compound	symmetry	method	remark	highest phonon wavenumber at q = 0 (without LO–TO splitting) [cm-1]
SrAg2SiSTe3	Cm, monoclinic	r²SCAN	without LO-TO splitting	501